Calculated properties

| compound | space group | system | theory | result |
|---|---|---|---|---|
| Sc4C3 | I-43d | +1% biaxial strain in the (001) plane | HSE06 hybrid DFT | calculated band gap 1.1 eV |
| ordered In0.75Ga0.25As0.5Sb0.5 | Fmm2 | +1.5% biaxial strain in the (001) plane | GGA-PBEsol | lattice constant a 8.862 Å; lattice constant b 8.907 Å; lattice constant c 12.18 Å; density 5.579 g/cm³; mean distance to the nearest neighbour 2.610 Å; shortest distance from In to its first shell of neighbours 2.667 Å |
| LiTiSe2 | P-3m1 | at 4 GPa | DFT-LDA | density of states within about 0.2 eV of the Fermi level 0.513 states/eV per atom; mean Fermi velocity 3.842 10⁵ m/s |
| carbon dioxide | Pbcn | - | BEEF-vdW | mean electron mass 0.73 m_e |